formula, symmetry, system, functional, calculated band gap [eV]
Y-Pt-Al compound Y₂PtAl, "P4/mmm, No. 123", "(110) slab, 7.5 Å film", HSE06, 0.00